Computed values

We ran r2SCAN+rVV10 on Mo/Cu(100), single adatom at a close-packed step (remark: the adatom is metastable, as it's lower once it enters or rearranges the surface) and found that its E_step − E_terrace (adatom at the lower step edge) is -0.639 eV.

We ran PBEsol on a single Ru adatom at an A step (with a square microfacet) of Ru(0001) and found that its E_step − E_terrace (adatom at the lower step edge) is -1.194 eV.

We ran RPBE on a single Rh adatom at an A-type step on Rh(111) with Mg in every other edge site (remark: the adatom is metastable, as it's lower once it enters or rearranges the surface; the added element's arrangement is assumed) and found that its E_step − E_terrace (adatom at the lower step edge) is -0.995 eV.